Compound; Space group; Method; Volume-normalized absorption cross section of a small nanosphere in water (400–700 nm) [μm²/μm³]; Volume-normalized absorption cross section of a small nanosphere in water (700–1350 nm) [μm²/μm³]
Sc4CS; Imma; r2SCAN; 22; 8.2